* BCCo₂Pt₂Y₄ [#139]: DFT-PBEsol (remark: doubtful: the cell and its end members may not have kept one structure) energy relative to the composition-weighted average of Y₂CoPtC and Y₂CoPtB in their P4/mmm forms 3.826 meV per atom